Calculated properties

a free-standing (01-12) film of 8 cation layers cut from α (corundum, R-3c) Al2O3, indexed on a 4.8 × 4.8 × 13.0 Å cell, 2×2 cell, bare, doped with 1 Y for Al per 97 Å² cell, dopants in the outermost cation layer
functional: r²SCAN+rVV10
remark: not checked against measurements
mean doping-induced bond-vector change in cation layer 7 from the dopant-side face: 0.00 Å
mean doping-induced bond-vector change in cation layer 8 from the dopant-side face: 0.00 Å